Q: What does r2SCAN+U give for a ZnCr$_2$SnO$_6$(11$\bar{2}$0) slab (R3, No. 146) (outermost layer O, subsurface O, O and ZnCr$_2$Sn, from the bulk band edges)?
A: The E$_{vac}$ − E$_{CBM}$ is 4.08 eV.

Q: What does r2SCAN give for a La$_2$Au$_5$Al$_8$Si$_2$(170) slab (Cmmm, No. 65) (outermost layer AlSi, subsurface Al)?
A: The workfunction is 4.14 eV.